First-principles data

compound; case; method; remark; result
amorphous In-Ga-Zn oxide (In:Ga:Zn = 2:1:2); "O atom (bonded to 1 In, 1 Ga and 2 Zn; 2.58 Å from the defect) at an O vacancy holding one H (charge -1; as H on metal; the missing O was bonded to 1 In, 1 Ga and 1 Zn; nearest metals Ga at 1.8 Å, Zn at 1.9 Å, Zn at 2.5 Å, In at 2.7 Å and Ga at 3.6 Å)"; HSE06 on r2SCAN geometries; "such values missed their lab check; a learned potential made the glass; it may ionize in a larger cell; metals trap two of the electrons, and in HSE06 such forms are almost never as stable as charge +1"; quadrupole coupling C_Q of ¹⁷O -3.81 MHz
gaseous Ir(MeCp)(chd); name: (1,3-cyclohexadiene)(methylcyclopentadienyl)iridium; binary-encounter-Bethe (BEB) theory on G0W0 levels//ωB97X-D3(BJ); not checked against measurements; "electron-impact ionization rate coefficient (Maxwellian electrons, kT = 2 eV) 2.5e-15 m³/s; electron-impact ionization rate coefficient (Maxwellian electrons, kT = 3 eV) 1.4e-14 m³/s; electron-impact ionization rate coefficient (Maxwellian electrons, kT = 5 eV) 7.2e-14 m³/s; electron-impact ionization rate coefficient (Maxwellian electrons, kT = 10 eV) 3.1e-13 m³/s"
surface-hydroxylated m-ZrO₂(-111) (4.5 OH_br/nm²); "surface Zr atom (bonded to 6 O, and to Cl of the adsorbate; 1.6 Å below the adsorbate-free surface's top heavy atom) beside the adsorbed product of the step O-H* + O-HfCl3* → (O)2HfCl2* + HCl (earlier: HfCl4 binds at O-H and loses Cl as HCl), surface coverage 0.75 nm⁻²"; r2SCAN ΔSCF on r2SCAN+rVV10 geometries; "its lab check passed, but had no case like this; the product may have lower forms; less sure for a transition metal in a compound"; "core-level Zr 3d5/2 binding-energy shift (relative to the substrate's own line) -0.27 eV; initial-state part of the Zr 3d5/2 shift (relative to the substrate's own line) -0.35 eV; final-state (screening) part of the Zr 3d5/2 shift (relative to the substrate's own line) 0.08 eV"
H₃PO₄-induced splitting of Si(OH)₃-N(CH₃)SiH₃ (SiCN model cluster) at its Si–N bond under aqueous conditions; with 3 extra explicit water molecules and 1 M etchant, via an associative route; ωB97M-V/C-PCM//B3LYP-D4; "this method missed its lab check; the change with temperature is unreliable; ωB97M-V's Si-N barriers are far below those from measured etch rates"; "log10 of the Eyring rate per bond in s⁻¹ (80 °C, 1 mol/L of etchant) 6.8; log10 of the Eyring rate per bond in s⁻¹ (160 °C, 1 mol/L of etchant) 5.8"